rhombohedral TaAg3SSe3 (space group No. 160) by PBEsol => E_f -0.41 eV/atom
Pt2Pd2Cd (space group Immm) by r2SCAN => unit cell dimension a 2.814 angstrom, lattice constant b 4.036 angstrom, c-axis lattice parameter 13.91 angstrom, crystallographic density D_x 15.04 g/cm^3, average nearest-neighbor distance ⟨d_NN⟩ 2.740 angstrom, average distance between Cd and its 12 nearest neighbours 2.831 angstrom